First-principles data

Q: What does PBEsol give for tetragonal strontium zirconate?
A: The calculated VBM–CBM gap is 3.51 eV.

Q: What does PBEsol give for Si at the Al position in B2 ruthenium aluminide (1 in 16)?
A: The unit cell dimension a is 2.970 Å, the mean distance between the dopant and its 8 nearest neighbours is 2.519 Å and the relative change in volume per atom is -0.561 %.